Calculated properties

Task: estimate the rVV10 result for a sheet of MgSn2GeO4 [Pm] (1 layer) (remark: doubtful).
Answer: ionization energy 4.76 eV

Q: What does LDA give for a sheet of PbSnO2 [P21/m] (1 layer)?
A: The ionization energy is 4.71 eV.

Q: What does LDA give for a (10-10)-oriented surface of wurtzite aluminium nitride [P63mc] (film 5.4 angstroms in thickness)?
A: The ionization energy is 5.93 eV.
Measurements on AlN (P63mc) find an ionisation energy of 9.5 eV (air-exposed epitaxial film, unchanged after sputter and anneal, synchrotron ARUPS).

Task: estimate the WC result for the (010) surface of Ga5P4As [Cm] (5.9 Å film).
Answer: ionization energy 5.37 eV

Task: estimate the r2SCAN+D3(BJ) result for a (11-20)-oriented surface of KYS2 [R-3m] (film 6.1 angstroms in thickness).
Answer: ionization energy 4.45 eV

Task: estimate the r2SCAN result for a (10-10)-oriented surface of Al5GaN6 [P31m] (film 14.1 angstroms in thickness).
Answer: ionization energy 6.01 eV

Q: What does SCAN give for a (110)-oriented surface of tantalum(V) oxide (Ta2O5) [Cmmm] (film 11.0 angstroms in thickness)?
A: The ionization energy is 6.81 eV.

Task: estimate the PBE+D3(BJ) result for a (001)-oriented surface of Mg2ZnO3 [Immm] (film 13.6 angstroms in thickness).
Answer: ionization energy 4.40 eV

Task: estimate the PBE result for a (100)-oriented surface of Si2CGe [Pmn21] (film 6.8 angstroms in thickness).
Answer: ionization energy 4.97 eV

Q: What does LAK give for a (001)-oriented surface of rock-salt lithium iodide (film 8.9 angstroms in thickness)?
A: The ionization energy is 6.30 eV.
Measurements on LiI (Fm-3m) find an ionisation energy of 7.3 eV (photoemission threshold).

Q: What does PBEsol give for the (001) surface of cotunnite-type SrH2 [Pnma] (10.8 Å film)?
A: The ionization energy is 4.22 eV.

Task: estimate the LDA result for a two-dimensional (2D) nanosheet of Ga2SeS [P63mc] (N = 2 layers) (remark: doubtful).
Answer: ionization energy 5.45 eV